First-principles data

CoCr2Se3S (Cm, no. 8) (300 K) was studied in r2SCAN, where its percentage ratio of third-order to harmonic forces under classical thermal sampling equals 17, its four-phonon share of heat-carrying phonon scattering in per cent equals 9 and its percentage contribution of tunneling to thermal conductivity equals 3.
dolomite-type barium titanium borate (300 K) was studied in r2SCAN, where its percentage ratio of third-order to harmonic forces under classical thermal sampling equals 14, its four-phonon share of heat-carrying phonon scattering in per cent equals 24 and its percentage contribution of tunneling to thermal conductivity equals 19.
RbTbS2 (R-3m, no. 166) (300 K) was studied in r²SCAN+rVV10, where its percentage ratio of third-order to harmonic forces under classical thermal sampling equals 20, its four-phonon share of heat-carrying phonon scattering in per cent equals 11 and its percentage contribution of tunneling to thermal conductivity equals 2.
Ga2SiO4F2 (Pnma) (at 300 K) was studied in r2SCAN, where its percentage ratio of third-order to harmonic forces under classical thermal sampling equals 13, its four-phonon share of heat-carrying phonon scattering in per cent equals 4 and its percentage contribution of tunneling to thermal conductivity equals 4.
YNi2SbO6 (R3) (at 300 K) was studied in r²SCAN+U, where its percentage ratio of third-order to harmonic forces under classical thermal sampling equals 14, its four-phonon share of heat-carrying phonon scattering in per cent equals 3 and its percentage contribution of tunneling to thermal conductivity equals 3.
CaZn2WN4 (Pmn21, no. 31) (300 K) was studied in r2SCAN, where its percentage ratio of third-order to harmonic forces under classical thermal sampling equals 16, its four-phonon share of heat-carrying phonon scattering in per cent equals 6 and its percentage contribution of tunneling to thermal conductivity equals 3.
Within r2SCAN, AgMnCr4Se8 (F-43m, no. 216) (600 K) is found to have a percentage ratio of third-order to harmonic forces under classical thermal sampling of 27, a four-phonon share of heat-carrying phonon scattering in per cent of 14 and a percentage contribution of tunneling to thermal conductivity of 7.
Within r2SCAN, MgZnHfO4 (Imma, no. 74) (300 K) is found to have a percentage ratio of third-order to harmonic forces under classical thermal sampling of 17, a four-phonon share of heat-carrying phonon scattering in per cent of 4 and a percentage contribution of tunneling to thermal conductivity of 3.
GaGeSe (R-3m, no. 166) (600 K) was studied in r²SCAN+rVV10, where its percentage ratio of third-order to harmonic forces under classical thermal sampling equals 23, its four-phonon share of heat-carrying phonon scattering in per cent equals 13 and its percentage contribution of tunneling to thermal conductivity equals 1.
Within r2SCAN, Nb2Al (P42/mnm, no. 136) (300 K) is found to have a percentage ratio of third-order to harmonic forces under classical thermal sampling of 12, a four-phonon share of heat-carrying phonon scattering in per cent of 2 and a percentage contribution of tunneling to thermal conductivity of 2.
La2ZnS4 (Pnma) (at 600 K) was studied in r²SCAN+rVV10, where its percentage ratio of third-order to harmonic forces under classical thermal sampling equals 30, its four-phonon share of heat-carrying phonon scattering in per cent equals 16 and its percentage contribution of tunneling to thermal conductivity equals 22.
ZnCoF4 (P21/c, no. 14) (300 K) was studied in r²SCAN+U, where its percentage ratio of third-order to harmonic forces under classical thermal sampling equals 22, its four-phonon share of heat-carrying phonon scattering in per cent equals 12 and its percentage contribution of tunneling to thermal conductivity equals 8.